DFT results

[HSE06 with spin-orbit coupling] In2Te2Se (Cc): conduction-band density of states mass md* on the n-type side = 0.20 m_e, calculated offset of the lowest direct gap above the band gap = 0.00 eV
[HSE06 with spin-orbit coupling] MgGeAs2 (magnesium germanium arsenide) (I-42d): conduction-band density of states mass md* on the n-type side = 0.18 m_e, calculated offset of the lowest direct gap above the band gap = 0.00 eV
[HSE06 with spin-orbit coupling] rutile tin dioxide: conduction-band density of states mass md* on the n-type side = 0.24 m_e, calculated offset of the lowest direct gap above the band gap = 0.00 eV
[HSE06 with spin-orbit coupling] Bi1 Ga1 O3 (Pcca): conduction-band density of states mass md* on the n-type side = 0.40 m_e, calculated offset of the lowest direct gap above the band gap = 0.07 eV
[HSE06 with spin-orbit coupling] orthorhombic silicon diphosphide (Pbam): conduction-band density of states mass md* on the n-type side = 1.35 m_e, calculated offset of the lowest direct gap above the band gap = 0.00 eV
[HSE06 with spin-orbit coupling] Au1 Sb1 Sr2 (Fm-3m): conduction-band density of states mass md* on the n-type side = 0.75 m_e, calculated offset of the lowest direct gap above the band gap = 0.00 eV
[HSE06 with spin-orbit coupling] SrS3 (Aea2): conduction-band density of states mass md* on the n-type side = 1.52 m_e, calculated offset of the lowest direct gap above the band gap = 0.00 eV